Computed values

r2SCAN predicts that the Ta-Ru-Ir-Pt compound TaRuIrPt in Pmmm has a bare Drude plasma energy of 5.34 eV, a lowest principal unscreened plasma frequency of 4.83 eV, a lowest plasmon energy ħω_pl of 14.21 eV, a solar-weighted absorptance of an optically thick sample of 41 %, a visible light transmittance of a 10 nm film of 9 % and a width of the hyperbolic frequency range of 0.00 eV. r2SCAN gives MnPd2Au5 in Pbam a shortest Pd–Au bond length of 2.80 Å and a shortest Mn–Au bond length of 2.81 Å. r2SCAN+U predicts that Ba4Ag2Mn2O17As4 in P1 has a mean Bader charge on silver atoms of 0.61 e, a mean Bader charge on barium atoms of 1.66 e, a mean Bader charge on manganese atoms of 1.86 e, a mean Bader charge on arsenic atoms of 2.50 e and a mean Bader charge on oxygen atoms of -1.27 e. r2SCAN predicts that ZrFe10Si2 in Immm has a nearest-neighbour Fe–Fe distance of 2.35 Å, a shortest Fe–Si bond length of 2.39 Å and a shortest Zr–Fe bond length of 2.90 Å. r2SCAN predicts that cobalt zirconium sulfide (CoZr2S4) in Cm has a hole mass 2° off the a-axis of 1.5 m_e, a hole effective mass along the b axis of 1.7 m_e and an effective hole mass along a direction tilted 2° from the normal to the a–b plane of 6.0 m_e. r2SCAN shifted to the HSE06 gap gives beta-gallium oxyhydroxide a static refractive index n(0) of 1.84, a high-frequency relative permittivity of 3.37, a refractive index at 589 nm of 1.86, a long-wavelength Δn of 0.012, a birefringence Δn at 589 nm of 0.012 and a νd of 58. Experiment gives GaO(OH) (orthorhombic, Pnma) a refractive index of 1.84 (single value). r2SCAN+U+rVV10 gives silver copper fluoride (AgCuF5) in C2/m a μ0M of 0.12 T. r2SCAN predicts that the La-Ni-Au compound La4NiAu3 in Pmm2 has a La 5d partial density of states at the Fermi level per eV per La atom of 1.06, a La 4f partial density of states at the Fermi level per eV per La atom of 0.11, a Ni 3d partial density of states at the Fermi level per eV per Ni atom of 0.28 and an Au 5d partial density of states at the Fermi level per eV per Au atom of 0.054. r2SCAN predicts that Zn2Ga5Al2 in P-1 has an elastic stiffness C45 of 2.2 GPa, an elastic stiffness C46 of -4.3 GPa and an elastic stiffness C56 of 1.3 GPa. r2SCAN gives the Ba-Ca-Mg compound BaCa5Mg6 in Cmmm a width of the hyperbolic frequency range of 0.00 eV and an average interband dielectric loss factor ε″ over the 800–2500 nm band of 17. r2SCAN+rVV10 gives C18H14Cl2N2O2 in P-1 an electron effective mass of 9.20 m_e. r2SCAN gives calcium europium aluminum oxide (CaEuAl3O7) in P21 a hole effective mass along a* of 5.4 m_e and a hole effective mass along the b axis of 15 m_e. r2SCAN+U gives WLiSb2O8 in Cmmm a hole effective mass along the b axis of 1.9 m_e, a hole effective mass along a of 4.2 m_e and an effective mass of holes in the c direction of 12 m_e. r2SCAN predicts that the Cr-Ni-Cu compound Cr2Ni9Cu in P4/mmm has a plasma energy of 3.01 eV, a Fermi velocity vF (rms) of 2.01 ×10⁵ m/s, a resistivity–mean free path product (ρλ) of 12.7 ×10⁻¹⁶ Ω m², a smallest intraband plasma frequency of 2.13 eV, a ħω_p (max) of 3.36 eV and a resistivity scaling figure of merit ρλ for the best axis of 10.7 ×10⁻¹⁶ Ω m². r2SCAN+rVV10 predicts that BaBiAuSe3 in P21/m has a cell volume per atom of 28.4 Å3/atom. r2SCAN+U gives magnesium vanadium oxide (MgV6O15) in P1 a cell volume per atom of 11.6 Å3/atom. r2SCAN gives the La-Y-Ir compound LaYIr4 in F-43m a shear elastic modulus of 76.0 GPa, a Young's modulus of 202 GPa, a Poisson's ratio σ of 0.33, a calculated density of 14.9 g/cm3, a modulus of hydrostatic compression of 198 GPa and a universal anisotropy index A^U of 0.23. r2SCAN predicts that CdPbSrO2Br2 in Cm has a ΔE_hull of 0.0 meV/atom, a cohesive energy (E_coh) of 3.79 eV/atom, a calculated density of 6.11 g/cm3 and an E_form (SOC) of -1.747 eV/atom. r2SCAN predicts that Hf4Ga2CN in P-3m1 has a λ at the reflectance dip of 480 nm and a dip reflectance of 49 %. r2SCAN+rVV10 shifted to the HSE06 gap gives thallium radium oxide (Tl2RaO2) in R-3m a calculated excess of the optical onset over the energy gap of 0.31 eV, an optical absorption edge at 10 μm⁻¹ (direct transitions only) of 2.94 eV, an α at 589 nm (direct transitions only) of 0.00 per μm and an ideal solar conversion efficiency of a 0.5 micron thick PV cell without phonon-assisted absorption of 12.8 %. r2SCAN predicts that the Zr-Cr compound ZrCr2 in Cmcm has a bulk elastic modulus of 81 GPa. Measurements on ZrCr2 (C15, Fd-3m) find a bulk modulus of 162 GPa. r2SCAN predicts that RaBe(PO4)F in Cc has a ΔE_hull of 0.0 meV/atom, a cohesive energy (E_coh) of 5.77 eV/atom, a calculated density of 5.56 g/cm3 and an E_form (SOC) of -3.158 eV/atom. r2SCAN+rVV10 shifted to the HSE06 gap gives C20H36N6NiS2 in P-1 an optical absorption edge at 1 μm⁻¹ (direct transitions only) of 3.73 eV, a calculated excess of the optical onset over the energy gap of 0.00 eV, an optical absorption edge at 10 μm⁻¹ (direct transitions only) of 4.53 eV, an α at 589 nm (direct transitions only) of 0.00 per μm and an ideal solar conversion efficiency of a 0.5 micron thick PV cell without phonon-assisted absorption of 0.4 %. r2SCAN predicts that the Pd-Zn compound Pd3Zn in I4/mmm has a Re εr at 633 nm wavelength of -6.9 and an optical dielectric constant (imaginary part, 633 nm) of 25.